Calculated properties

AgAuZr2 (P4/mmm) by r²SCAN → density of states N(E) averaged over approximately EF ± 0.4 eV 1.016 states/eV per atom